Calculated properties

Crystal & Space group & System & Theory & Remark & Result \\
\hline
Co5Pd & P-3m1 & Pt_Pd defect, doped with 25% platinum & PBEsol & - & mean density of states in a window of roughly ±0.4 eV centred on E_F 0.976 states/eV per atom; spin polarization around the Fermi energy -49.76 %; total magnetic moment per cell 33.67 μB; maximum atom-resolved spin moment 1.809 μB \\
Ca2Pd4Ge3Si & P-4m2 & - & HSE06 & - & mean density of states in a window of roughly ±0.4 eV centred on E_F 0.358 states/eV per atom \\
CaSi3 & I4/mmm & Bi_Si defect (site 2 of 2), on 1 of 48 sublattice sites & r2SCAN & - & mean density of states in a window of roughly ±0.4 eV centred on E_F 0.309 states/eV per atom \\
Ti2Ni & I4/mcm & neutral Ni_Ti defect, 24 atoms/cell & r2SCAN+rVV10 & - & mean density of states in a window of roughly ±0.4 eV centred on E_F 1.254 states/eV per atom \\
IrW3O8 & Immm & - & vdW-DF-cx & - & mean density of states in a window of roughly ±0.4 eV centred on E_F 0.489 states/eV per atom \\
WMo4Ni & P-1 & - & r2SCAN & - & mean density of states in a window of roughly ±0.4 eV centred on E_F 0.983 states/eV per atom; shear modulus (VRH average) 91.24 GPa; E_VRH 245.3 GPa; Hill-averaged Poisson ratio 0.344; longitudinal sound velocity v_l (polycrystalline) 5.760 km/s; speed of sound (shear waves, polycrystal) 2.808 km/s \\
Mg7Au & Fm-3m & Cd_Mg defect (next to 12 Mg), on 1 of 56 sublattice sites & rMS-RPBEl & doubtful & mean density of states in a window of roughly ±0.4 eV centred on E_F 0.479 states/eV per atom \\
MnFe9CoPt & P4mm & neutral V_Fe defect (site 3 of 6), 24 atoms/cell & PBEsol & - & mean density of states in a window of roughly ±0.4 eV centred on E_F 1.139 states/eV per atom; spin polarization around the Fermi energy 0.21 %; total magnetic moment per cell 45.59 μB; maximum atom-resolved spin moment 2.662 μB \\
Y3GeTe2 & C2/m & Hf_Y defect (site 2 of 2), on 1 of 18 sublattice sites & rev-vdW-DF2 & - & mean density of states in a window of roughly ±0.4 eV centred on E_F 0.354 states/eV per atom \\
BaZnAlSi2 & I-4m2 & neutral V_Si defect, 25 atoms/cell & r2SCAN & - & mean density of states in a window of roughly ±0.4 eV centred on E_F 0.325 states/eV per atom \\
Ni3Sn & P63/mmc & Au substituting for Sn, 1 in 6 & LDA & - & mean density of states in a window of roughly ±0.4 eV centred on E_F 1.191 states/eV per atom \\
ordered Hf1.5Zr1.5C2N & P-3m1 & - & LDA & - & mean density of states in a window of roughly ±0.4 eV centred on E_F 0.195 states/eV per atom \\
Mg2ZrPt3 & P4/mmm & neutral V_Pt defect (next to 8 Mg and 4 Pt), 24 atoms/cell & HISS & - & mean density of states in a window of roughly ±0.4 eV centred on E_F 0.379 states/eV per atom \\
Ni3AuIn8 & Ibam & - & PBEsol & - & mean density of states in a window of roughly ±0.4 eV centred on E_F 0.463 states/eV per atom \\
La5Pt2Sn & Fmmm & Sr_La defect (3-fold site), on 1 of 20 sublattice sites & PBEsol & - & mean density of states in a window of roughly ±0.4 eV centred on E_F 1.052 states/eV per atom \\
Ag3Te & Pm-3m & - & MS-PBEl & doubtful & mean density of states in a window of roughly ±0.4 eV centred on E_F 0.222 states/eV per atom \\
Zr6MoAg & C2/m & W_Mo defect, on 1 of 4 sublattice sites & r2SCAN+SOC & - & mean density of states in a window of roughly ±0.4 eV centred on E_F 1.030 states/eV per atom \\
Ti3Pt & Pm-3n & Nb substituting for Ti, 1 in 24 & HSE06 & - & mean density of states in a window of roughly ±0.4 eV centred on E_F 0.809 states/eV per atom \\
plutonium sesquioxide & P-3m1 & - & PBEsol & doubtful & mean density of states in a window of roughly ±0.4 eV centred on E_F 1.742 states/eV per atom; spin polarization around the Fermi energy 99.97 % \\
Ru3Pt2 & I4/mmm & - & GAM & - & mean density of states in a window of roughly ±0.4 eV centred on E_F 1.243 states/eV per atom \\
ordered MgCo2As1.5P0.5 & Amm2 & - & PBEsol+SOC & - & mean density of states in a window of roughly ±0.4 eV centred on E_F 0.588 states/eV per atom; maximum atom-resolved spin moment 0.448 μB; largest orbital moment magnitude on any atom 0.029 μB; MgCo2P2–MgCo2As2 mixing energy (I4/mmm endmembers as reference) 8.069 meV per atom \\
MoIr3 & P63/mmc & Nb substituting for Mo, 25% Nb & WC & - & mean density of states in a window of roughly ±0.4 eV centred on E_F 0.569 states/eV per atom \\
TiSnTaSe6 & P3m1 & I_Se defect (site 6 of 6), on 1 of 24 sublattice sites & r2SCAN & - & mean density of states in a window of roughly ±0.4 eV centred on E_F 0.303 states/eV per atom \\
Nb3Au & Pm-3n & - & vdW-DF-cx & - & mean density of states in a window of roughly ±0.4 eV centred on E_F 1.184 states/eV per atom \\
Ba11Sr3 & C2/m & La_Sr defect (12-fold site), on 1 of 6 sublattice sites & AM05 & - & mean density of states in a window of roughly ±0.4 eV centred on E_F 1.360 states/eV per atom \\
LaRuNAs & P4/nmm & neutral V_N defect, 32 atoms/cell & PBEsol & - & mean density of states in a window of roughly ±0.4 eV centred on E_F 0.487 states/eV per atom \\
V12Al3Ge & Pmmm & Ga_Al defect (site 2 of 2), on 1 of 6 sublattice sites & HSE12s & - & mean density of states in a window of roughly ±0.4 eV centred on E_F 0.787 states/eV per atom \\
Ni6Zn2Ge & P-62m & neutral Ge_Ni defect (12-fold site), 27 atoms/cell & LDA & - & mean density of states in a window of roughly ±0.4 eV centred on E_F 0.790 states/eV per atom \\
Ge5SiC & Imm2 & In substituting for Ge (site 7 of 10), 5% In & GFN1-xTB (tight binding) & - & mean density of states in a window of roughly ±0.4 eV centred on E_F 0.151 states/eV per atom \\
scandium antimonide & P63/mmc & neutral Sc_Sb defect (site 2 of 2), 32 atoms/cell & HSE06 & - & mean density of states in a window of roughly ±0.4 eV centred on E_F 0.332 states/eV per atom \\
Pt4AuZn10 & C2/m & - & r2SCAN & - & mean density of states in a window of roughly ±0.4 eV centred on E_F 0.299 states/eV per atom \\
Mo2Ru2CN & Pm & neutral N_Ru defect (next to 2 C and 1 N), 36 atoms/cell & PBEsol & doubtful: it relaxed to a cell whose proportions differ from the given one's by over 8% & mean density of states in a window of roughly ±0.4 eV centred on E_F 0.626 states/eV per atom \\